DFT results

crystal	space group	theory	absorption cross section per unit volume of a small sphere in water from 400 to 700 nm [μm²/μm³]	absorption cross section per unit volume of a small sphere in water from 700 to 1350 nm [μm²/μm³]
Y2Au3Ga2 intermetallic	#12	r2SCAN	17	5.0
Ca3ScAl8 intermetallic	#156	r2SCAN	14	5.5
lanthanum palladium tin antimonide (La2Pd4Sn3Sb)	#115	r2SCAN	22	7.4
ZrRh7	Fm-3m	r2SCAN	11	1.9
Ba2Pd2Cu intermetallic	#71	r2SCAN	18	6.8
Pt9Cu2Ag intermetallic	#123	r2SCAN	14	2.3
Sc4Pt2Ga5 intermetallic	#10	r2SCAN	18	4.2
lithium ruthenium palladium silicide (LiRuPdSi)	#216	r2SCAN	20	6.6